DFT results

With r2SCAN, we obtain for Hf3S4 [#176] a magnetic moment of 0.0 μB/atom. With r2SCAN+rVV10, we obtain for BC18OF15 [#2] a density of 2.17 g/cm³, an energy above competing phases of 417 meV/atom and a cohesive energy of 5.47 eV/atom. With r2SCAN+rVV10, we obtain for PtHfS4 [P-3m1] a formation energy of -1.1 eV/atom. With r2SCAN, we obtain for CaAu3Al7 (10-11) [#167] a surface energy of 1.2 J/m2.